Calculated properties

Within r2SCAN+rVV10, a 3-atom Ru cluster on TiN(111), with a full layer of O in the places of the next N, and H on one O in three (unreacted with the surface) (remark: this method missed its lab check; rests on an intact structure that is metastable against reacting with the surface; its magnetic state differs between methods; an idealized termination) is found to have an energy of the heaped or upright form less the flat-lying form of -0.73 eV.